step in which adsorbed WOCl₄ and adsorbed Al react to give adsorbed WOCl₃ and adsorbed AlCl on W(110) | rev-vdW-DF2 (remark: this method puts whole depositions too far uphill) | energy change of the surface reaction, each species adsorbed on its own -1.06 eV
reaction (MeCp)* → cyclo[C(CH2)CHCHCHCH]* + H* on Ru(0001) | rev-vdW-DF2 (remark: not checked against measurements) | energy change of the surface reaction, each species adsorbed on its own -0.59 eV
SiHCl₃(a) → SiHCl₂(a) + Cl(a) on the Mo(321) facet | optB88-vdW//rev-vdW-DF2 (remark: not checked against measurements) | energy change of the surface reaction, each species adsorbed on its own -3.41 eV
amorphous HfO₂ surface with an F coverage of 6.7 nm⁻², ligand transfer F* + Si(CH3)3(NMe2) → NMe2* + SiF(CH3)3, which hands NMe2 to a top Hf atom (originally bonded to 5 F and 1 O), lateral cell area of 1.19 nm² | HSE06-D3(BJ)//r2SCAN+rVV10 (remark: not checked against measurements; one patch of a glass that a learned potential made; the product has a lower form; the surface is metastable, as it has a lower form) | net reaction energy including product desorption, relative to the separated reactants -0.03 eV | ΔE_des of the gaseous product 0.48 eV
CH₂N* decomposition to HCN* + H* over Mo/N-terminated β-Mo₂N(001) | rev-vdW-DF2 (remark: not checked against measurements) | energy change of the surface reaction, each species adsorbed on its own 0.01 eV
the reaction Mo(N(CH3)2)* → Mo(CH3NCH2)* + H* on Si-terminated Mo3Si(110) | RPBE//rev-vdW-DF2 (remark: this method puts whole depositions too far uphill) | energy change of the surface reaction, each species adsorbed on its own 0.49 eV
CH₂NH(ads) → CH₂(ads) + NH(ads) on TiSi(210) (Si termination, cell axes b < c < a) | optB88-vdW//rev-vdW-DF2 (remark: not checked against measurements) | energy change of the surface reaction, each species adsorbed on its own -1.09 eV
Cl-passivated Si(100)-2×1 with each dimer atom bonded to one Cl, reaction GeCl4 → GeCl3* + Cl* (opening one of the surface's Si-Si bonds), lateral cell area: 1.18 nm² | HSE06-D3(BJ)//r2SCAN+rVV10 (remark: not checked against measurements) | ΔE, separated reactants → adsorbed products 1.11 eV